According to PBEsol, a single Ru adatom at a close-packed step of Au(100) (remark: the same calculation in r2SCAN+rVV10 missed its lab check on barriers; the adatom is metastable, as it's lower once it enters or rearranges the surface) has an E$_a$ for hopping on the upper terrace of 1.307 eV, a migration barrier along the step bottom, by hopping of 0.699 eV, a step-edge crossing barrier for a downward hop, referenced to the adatom at the upper edge of 1.597 eV and an Ehrlich–Schwöbel barrier via hopping (saddle-point energy at the step minus that on the terrace) of 0.297 eV. According to PBEsol, a single In adatom at a B step (with a triangular microfacet) of Cu(111) (remark: the same calculation in r2SCAN+rVV10 missed its lab check on barriers) has an E$_a$ for hopping on the upper terrace of 0.038 eV, a migration barrier along the step bottom, by hopping of 0.245 eV, a step-edge crossing barrier for a downward hop, referenced to the adatom at the upper edge of 0.310 eV, an Ehrlich–Schwöbel barrier via hopping (saddle-point energy at the step minus that on the terrace) of 0.273 eV, a push-out barrier for step descent, from the upper edge of 0.213 eV and an Ehrlich–Schwoebel barrier for exchange (step-descent saddle energy minus terrace saddle energy) of 0.176 eV.